First-principles data

With RPBE ΔSCF on r²SCAN+rVV10 geometries, we obtain for a surface Ir atom (bonded to 9 Ir, and to Cl of the adsorbate; 0.1 Å above the adsorbate-free surface's top heavy atom) beside intact adsorbed MoO2Cl2 on bare Ir(111) (coverage 0.98 per nm²) (remark: its lab check passed, but had no case like this; partly dissociated, with a bond stretched by over 18%; at best metastable, as a reacted form is lower) a core-level Ir 4f7/2 binding energy (from the Fermi level, calibrated to one measured line) of 60.63 eV and a core-level Ir 4f7/2 binding-energy shift (relative to the substrate's own line) of -0.18 eV.